First-principles data

| crystal | symmetry | theory | remark | formation energy [eV per atom] | measured |
|---|---|---|---|---|---|
| AuAl intermetallic | P4/nmm | r2SCAN meta-GGA | - | -0.4 | AuAl (phase not stated): formation enthalpy -18.5 kcal/mol, or -0.401 eV/atom (298 K) |
| calcium nickel silicide CaNiSi2 | Cmcm | DFT-LDA | doubtful: it includes the strain energy of another functional's geometry | -0.7 | - |
| strontium tantalum niobium oxide Sr3TaNbO8 | R3m | HSE06 hybrid DFT | - | -3.0 | - |
| Sc3Pt2Al | Immm | DFT (PBEsol) | - | -1.0 | - |